Computed values

HSE06 + spin-orbit coupling gives mobile electrons in F3Rh [R-3c, no. 167] a Seebeck coefficient S at T = 600 K and doping concentration 1e+18 cm⁻³ of -821 μV K⁻¹, a Seebeck coefficient S at T = 600 K and doping concentration 1e+19 cm⁻³ of -623 μV K⁻¹, a Seebeck coefficient S at T = 600 K and doping concentration 1e+20 cm⁻³ of -425 μV K⁻¹ and a Seebeck coefficient S at T = 600 K and doping concentration 1e+21 cm⁻³ of -231 μV K⁻¹. r2SCAN gives Na2O3Ti [C2/c, no. 15] an E_form of -2.7 eV atom⁻¹. As measured, Na2O3Ti (phase not stated) has a formation enthalpy of -1591.2 kJ/mol (298 K). r2SCAN and r2SCAN+rVV10 predicts that HLiO4S [P21/c, no. 14] has a wavenumber of the highest-lying longitudinal polar phonon of 3068 cm-1. r2SCAN gives La3Zn3SbSi2O14 [P321] an E_form of -2.8 eV atom⁻¹. r2SCAN predicts that CuMgO12P4 [C2/c, no. 15] (600 K) has a κL of 1.4 W/(m K), a κ_lat without phonon-isotope scattering of 1.4 W/(m K), a lattice thermal conductivity at a crystallite size of 100 nm of 1.4 W/(m K), a lattice thermal diffusivity αL of 0.48 mm²/s, a constant-volume volumetric heat capacity ρc_v of 3.01 MJ/(m³ K) and a heat-capacity-weighted anharmonic linewidth (% of frequency) of 6.4. r2SCAN + spin-orbit coupling gives mobile electrons in MgO6PtSr3 [R-3c, no. 167] (remark: The electrons are so heavy that they may hop rather than move in bands, which the calculation assumes) a Seebeck coefficient S at T = 600 K and doping concentration 1e+18 cm⁻³ of -861 μV K⁻¹, a Seebeck coefficient S at T = 600 K and doping concentration 1e+19 cm⁻³ of -663 μV K⁻¹, a Seebeck coefficient S at T = 600 K and doping concentration 1e+20 cm⁻³ of -465 μV K⁻¹ and a Seebeck coefficient S at T = 600 K and doping concentration 1e+21 cm⁻³ of -267 μV K⁻¹. r2SCAN predicts that Ga2NiSc [Cmcm, no. 63] has a dimensionless electron–phonon coupling (EPC) strength λ of 0.28, a proportion of the total e-ph coupling strength λ carried by the three lowest-lying branches of 24 %, a superconducting transition temperature of 0.00 K, a Tc^aniso of 0.00 K, a phonon-enhanced Sommerfeld coefficient of 4.6 mJ/(K² mol of formula units) and a N_↑(EF) + N_↓(EF) of 0.38 per eV per atom. r2SCAN predicts that Y2SiO4(CO3) [P-1] (at 600 K) has a phonon frequency below which 50% of the heat is carried for a grain size of 100 nm of 80 cm-1 and a phonon frequency below which 90% of the heat is carried for a grain size of 100 nm of 270 cm-1. r2SCAN predicts that LaSc3S6 [P21/m] (at 600 K) has an a-axis lattice thermal conductivity of a single 100 nm grain of 1.0 W/(m K), a single-grain lattice thermal conductivity κl (b axis, 100 nm grain) of 2.0 W/(m K) and a phonon thermal conductivity in the c direction inside one 100 nm grain of 1.4 W/(m K). r2SCAN gives CaRh2YZn [Imm2, no. 44] (600 K) (remark: metallic, and in good metals electrons carry most of the heat; the lattice part leaves out scattering by electrons, so may be too high) a κL of 1.6 W/(m K), a κ_lat without phonon-isotope scattering of 1.6 W/(m K), a lattice thermal conductivity at a crystallite size of 100 nm of 1.4 W/(m K), a lattice thermal diffusivity αL of 0.79 mm²/s, a constant-volume volumetric heat capacity ρc_v of 2.07 MJ/(m³ K) and a heat-capacity-weighted anharmonic linewidth (% of frequency) of 3.5. HSE06 predicts that F6VZr [Fm-3m, no. 225] has an electronic dielectric constant of 2.19, a refractive index of 1.48, a birefringence of 0.000, a reflectance in the transparent region below the gap of 0.038 and a clamped-ion polarisability of 9.24 Å³ per formula unit. r2SCAN gives BiZn2ScO6 [R3] a maximum longitudinal piezoelectric stress coefficient of 1.16 C/m², a longitudinal piezoelectric d constant maximised over direction of 4.9 pC/N, a maximum shear piezoelectric coefficient d of 8.2 pC/N, an absolute value of the hydrostatic piezoelectric charge coefficient of 6.6 pC/N, a highest longitudinal piezoelectric coefficient g of 27.0 mV m/N and a maximum piezoelectric coupling k² for the thickness mode of 2.8 %. r2SCAN + spin-orbit coupling gives holes in LiGeBO4 [I-4] a Seebeck coefficient S at T = 300 K and doping concentration 1e+18 cm⁻³ of 829 μV K⁻¹, a Seebeck coefficient S at T = 300 K and doping concentration 1e+19 cm⁻³ of 631 μV K⁻¹, a Seebeck coefficient S at T = 300 K and doping concentration 1e+20 cm⁻³ of 432 μV K⁻¹ and a Seebeck coefficient S at T = 300 K and doping concentration 1e+21 cm⁻³ of 236 μV K⁻¹. r2SCAN predicts that Cu2MgSiSe4 [I-42m] (at 300 K) has a cubic anharmonicity of the forces at classical thermal amplitudes as a percentage of the harmonic term of 21, a four-phonon share of heat-carrying phonon scattering in per cent of 16 and a Wigner coherence term as a percentage of total κL of 2. HSE06 predicts that La2O7Zr2 [C2/m, no. 12] has an electronic dielectric constant of 3.37, a refractive index of 1.84, a birefringence of 0.057, a reflectance in the transparent region below the gap of 0.087 and a clamped-ion polarisability of 21.1 Å³ per formula unit. r2SCAN gives BaCu3InS4 [Ama2, no. 40] a powder d_eff of 16.2 pm/V, a largest second-harmonic generation d coefficient for all-parallel polarisations of 23.2 pm/V and a Miller's delta of 0.070 pm/V.